compound	system	theory	remark	result
bare Ir(111)	ordered monolayer of the phosphonic acid C12H27O3P (R-PO(OH)2 → RPO3* + H2, R = dodecyl), 4.49 molecules per nm², 2 per cell	r2SCAN+rVV10 on rev-vdW-DF2 geometries	not checked against measurements; a thicker slab probably binds a little more strongly	energy change per molecule on reaction of the gas with the uncoated surface (negative if energy is released) -2.12 eV
β-gallium oxide	defect pair of a substitutional Hf impurity at the Ga site and a Ga vacancy (Hf$_{\mathrm{Ga}}$–V$_{\mathrm{Ga}}$), 4-fold O-coordinated Ga site (mean distance 1.84 Å) and 4-fold O-coordinated Ga site (mean distance 1.84 Å), total magnetic moment 2 μB for q = 0 and 1 μB for q = -1	hybrid DFT (HSE06)	it has rearranged away from the named sites; one charge is never the lowest (negative U); the carrier changes its orbital on the way; such barriers missed their lab check, and real ones can be far lower	Marcus barrier for conduction-band electron capture by the 0 charge state 0.21 eV
amorphous Ga-Zn-O with Ga:Zn = 1:5	Ga atom (bonded to 4 O; 3.84 Å from the defect) at interstitial H (charge +1; as a hydroxyl; nearest metals Zn at 2.5 Å, Zn at 2.6 Å, Zn at 2.6 Å, Zn at 2.7 Å and Zn at 2.7 Å)	HSE06 on r2SCAN geometries	such values missed their lab check; a learned potential made the glass; includes a lasting rearrangement of the glass	⁷¹Ga quadrupole coupling constant (C_Q) 13.5 MHz
amorphous In-Zn-O with In:Zn = 5:1	In atom (with a share of the trapped electrons; neighbours O at 2.09, 2.17, 2.17 and 2.17 Å; nearest metal In at 2.87 Å; 2.67 Å from the defect) at interstitial H (charge -1; as a hydroxyl; nearest metals Zn at 2.5 Å, Zn at 2.6 Å, In at 2.7 Å, In at 2.7 Å and In at 2.8 Å)	HSE06 ΔSCF on r2SCAN geometries	not checked against measurements; a learned potential made the glass; it may ionize in a larger cell; metals trap two of the electrons, and in HSE06 such forms are almost never as stable as charge +1; without the cell's charged background, about 0.2 eV higher per unit of positive charge	indium 3d core-level binding energy minus its mean value in the film without defects -0.45 eV